transition-state theory on rev-vdW-DF2//r²SCAN+rVV10 run on bare TiN(100), reaction [C2H5S]* + Ru(tmm)(CO)3 → [C2H5S]Ru(tmm)(CO)2* + CO (Ru(tmm)(CO)3 = tricarbonyl(trimethylenemethane)ruthenium) at a full inhibitor layer of diethyl disulfide (bound by Et2S2 → 2 C2H5S*; 2.8 per nm²), less one molecule per cell,, 1.78 nm² cell, gas at 10 Pa (remark: not checked against measurements; a higher saddle may lie on the way; from a constrained structure, not a true saddle; other bonds change too; with estimated vibrations) finished: log10 of the net rate per site in s⁻¹ at 150 °C, for this reaction in the absence of competing ones = -24.5, log10 of the net rate per site in s⁻¹ at 250 °C, for this reaction in the absence of competing ones = -20.0, log10 of the net rate per site in s⁻¹ at 350 °C, for this reaction in the absence of competing ones = -16.8
r²SCAN+rVV10 run on amorphous SiO2 slab terminated by 4.1 F per nm², reaction F* + MoOCl4 → MoOFCl4* (bound by one of its O in the place of that F), 1.45 nm² supercell (remark: this method missed its lab check on barriers; one patch of a glass that a learned potential made; the slab has a lower form) finished: activation energy from the adsorbed state = 1.43 eV, energy of the transition state with respect to the separated reactants = 0.74 eV
transition-state theory on rev-vdW-DF2//r²SCAN+rVV10 run on clean W(110), reaction HfCl4 → HfCl3* + Cl* at a full inhibitor layer of (3-aminopropyl)triethoxysilane (bound by APTES → SiC7H18NO2* + C2H5O*; 1.3 per nm²), surface cell area 1.48 nm², p = 10 Pa (remark: not checked against measurements; from a constrained structure, not a true saddle; the inhibitors move aside, over an unknown barrier; the product can fall back, so it assumes a further step that takes 1 s; the reference layer relaxed to a lower form; the top may be a constrained point on the way into the layer; with estimated vibrations) finished: log10 of the net rate per site in s⁻¹ at 150 °C, for this reaction in the absence of competing ones = -4.1, log10 of the net rate per site in s⁻¹ at 250 °C, for this reaction in the absence of competing ones = -3.6, log10 of the net rate per site in s⁻¹ at 350 °C, for this reaction in the absence of competing ones = -4.6
rev-vdW-DF2//r²SCAN+rVV10 run on clean Ru(0001), tricarbonyl(trimethylenemethane)ruthenium adsorbed on a full inhibitor layer of butyltrihydroxysilane (bound by Si(nBu)(OH)3 → SiC4H11O3* + ½ H2; 5.1 per nm²), less one molecule per cell,, 1.57 nm² supercell (remark: not checked against measurements; the reference layer relaxed to a lower form) finished: ΔE_ads for the molecularly adsorbed state (negative = stable) = -0.46 eV
transition-state theory on r²SCAN+rVV10 run on amorphous HfO2 with 6.7 OH per nm², (cyclopentadienyl)tris(dimethylamido)hafnium adsorbed on a full inhibitor layer of benzotriazole (bound by benzotriazole + OH* → C6H4N3* + H2O; 4.2 per nm²), less one molecule per cell,, 1.19 nm² cell (remark: not checked against measurements; one patch of a glass that a learned potential made; with estimated vibrations) finished: log10 of the prefactor of molecular desorption in s⁻¹ at 250 °C = 19.1
r²SCAN+rVV10 run on clean Cu(111), dimethylbis(methylcyclopentadienyl)hafnium adsorbed on a full inhibitor layer of aniline (bound by aniline → C6H6N* + ½ H2; 5.4 per nm²), less one molecule per cell,, 1.48 nm² supercell (remark: not checked against measurements) finished: ΔE_ads for the molecularly adsorbed state (negative = stable) = -0.69 eV
transition-state theory on rev-vdW-DF2//r²SCAN+rVV10 run on amorphous MoO3 with 4.1 OH per nm² (a model of molybdenum's native oxide), bis(ethylcyclopentadienyl)ruthenium adsorbed on a full inhibitor layer of bis(dimethylamino)dimethylsilane (bound by SiMe2(NMe2)2 + H* → SiC4H12N* + C2H7N; 2.0 per nm²), less one molecule per cell,, 1.46 nm² cell, gas at 10 Pa (remark: not checked against measurements; one patch of a glass that a learned potential made; the adsorbed precursor is ionized, so this holds only at about one per cell; with estimated vibrations) finished: log10(equilibrium coverage) of the molecularly adsorbed species at 250 °C, as a fraction of sites and with reactions neglected = -6.8
rev-vdW-DF2//r²SCAN+rVV10 run on silicon (100)-(2×1) surface in which every dimer carries one NH2 group and one hydrogen atom (NH2 always on the same side of the row), reaction N-H* + MoCl5 → N-MoCl4* + HCl, 1.18 nm² supercell (remark: not checked against measurements; other bonds change too) finished: reaction energy between isolated reactants and isolated products = -0.53 eV